Computed values

Al3Nb (I4/mmm), Al–Nb vacancy pair, tetragonal D0_22-ordered, space group I4/mmm (No. 139)
functional: r²SCAN
remark: not checked against measurements; uses lower magnetic states in which it wasn't relaxed
binding energy (Al vacancy and Nb vacancy, energy cost of separating the pair): 0.32 eV

F on S's site beside a vacancy of S in the same plane in free-standing monolayer 2H-MoS2
functional: r2SCAN+rVV10
remark: not checked against measurements
binding energy (neutral defects, energy cost of separating the pair): 0.32 eV

C on B's site beside P on N's site in free-standing monolayer h-BN
functional: r2SCAN+rVV10
remark: depends on the cell's size; not checked against measurements
binding energy (neutral defects, energy cost of separating the pair): 1.07 eV

CuAl2 (I4/mcm), Cu–Al vacancy pair
functional: r²SCAN
remark: not checked against measurements
binding energy (Al vacancy and Cu vacancy, energy cost of separating the pair): 0.06 eV

Al3Y (P63/mmc), Al–Y vacancy pair
functional: r²SCAN
remark: not checked against measurements
binding energy (Al vacancy and Y vacancy, energy cost of separating the pair): 0.09 eV

vacancy of S beside a vacancy of S across the layer in free-standing monolayer GeS (puckered)
functional: r2SCAN+rVV10
remark: depends on the cell's size; not checked against measurements
binding energy (neutral defects, energy cost of separating the pair): 0.44 eV

W-site Hf paired with a neighbouring Se vacancy in free-standing ML 2H-WSe2
functional: rev-vdW-DF2
remark: not checked against measurements
binding energy (neutral defects, energy cost of separating the pair): 0.16 eV

C on S's site beside a vacancy of S across the layer in free-standing monolayer 2H-WS2
functional: rev-vdW-DF2
remark: not checked against measurements
binding energy (neutral defects, energy cost of separating the pair): 1.08 eV

complex of W_Mo and a nearby H adatom in unsupported monolayer 2H-MoSe2
functional: rev-vdW-DF2
remark: the same atoms are lower as another defect; not checked against measurements
binding energy (neutral defects, energy cost of separating the pair): 0.00 eV

RuSi (Pm-3m), Ru–Si vacancy pair
functional: RPBE
remark: not checked against measurements
binding energy (Si vacancy and Ru vacancy, energy cost of separating the pair): -0.19 eV

vacancy of Te beside a vacancy of Te across the layer in free-standing monolayer 2H-WTe2
functional: rev-vdW-DF2
remark: not checked against measurements
binding energy (neutral defects, energy cost of separating the pair): 1.02 eV

double Se vacancy on adjacent sites of the same plane in free-standing monolayer 1T-SnSe2
functional: HSE
remark: depends on the cell's size; not checked against measurements
binding energy (neutral defects, energy cost of separating the pair): 0.45 eV

double S vacancy on adjacent sites of the same plane in free-standing monolayer 1T-SnS2
functional: HSE
remark: the same atoms are lower as another defect; not checked against measurements
binding energy (neutral defects, energy cost of separating the pair): 0.57 eV

CoSi (P213), silicon-on-cobalt-site plus cobalt monovacancy pair
functional: RPBE
remark: not checked against measurements
binding energy (Co vacancy and Si on Co's site, energy cost of separating the pair): 0.07 eV

YSi (Cmcm), Y on Si's site paired with one Si vacancy
functional: GGA-PBEsol
remark: not checked against measurements
binding energy (Si vacancy and Y on Si's site, energy cost of separating the pair): 1.60 eV

O on Te's site beside a vacancy of Te in the same plane in free-standing monolayer 2H-MoTe2
functional: rev-vdW-DF2
remark: not checked against measurements
binding energy (neutral defects, energy cost of separating the pair): 0.07 eV